DFT results

Compound  Space group  Case  experimental value  Theory  Remark  Result
wurtzite aluminum arsenide  P63mc  -1.2% uniaxial deformation along [0001]  unstrained AlAs (F-43m): smallest direct gap = 3.02 eV (300 K)  EV93  -  calculated lowest direct bandgap 2.041 eV
SrW2O6  C2/m  ε_biax = -1% in the (001) plane  -  HISS+SOC  -  calculated bandgap 3.1 eV
Nb4Li3  P6/mmm  -  -  vdW-DF-cx  doubtful: it includes the strain energy of another functional's geometry  enthalpy of formation 0.5 eV atom⁻¹
In2AlP2As  Cm  -  -  DFT (PBEsol)  -  enthalpy of formation -0.3 eV atom⁻¹